Formula; Space group; Theory; Result
InAu5Ca6; Cmmm; DFT (r2SCAN); calculated band gap 0.00 eV
AsOCl; P21/c; hybrid DFT (HSE06); "calculated least direct gap 3.65 eV; calculated band gap with spin-orbit coupling 3.49 eV"
Sr2Pd3Bi2; C2/m; r²SCAN+rVV10; elastic constant (C46) 0.5 GPa
K3CrPu2Se6; C2/m; r²SCAN+rVV10; "other spins edge below the valence band top 1.26 eV; other spins edge above the conduction band bottom 1.10 eV"